Q: What does r²SCAN+rVV10 give for hexagonal Na3Sb (space group P63/mmc)?
A: The formation enthalpy is -0.6 eV/atom.
Measurements on it find a formation enthalpy of -219.5 kJ/mol, or -0.5687 eV/atom (298 K).